The reaction C3H7* → H* + C3H6(g) (β-hydride elimination; the group's β H atom goes to a surface Ge atom that is two bonds from its site) at the two atoms of one dimer (Ge-C3H7 and Ge-H) on otherwise clean Si(001)-2×1 with a top layer of Ge (2.36 nm² cell) was studied in r2SCAN+rVV10, where its out-of-plane dipole moment change per cell from the starting surface to the transition state (outward positive) equals 0.43 e Å and its transition-state Hirshfeld charge of the reacting hydrogen atom equals -0.06 e.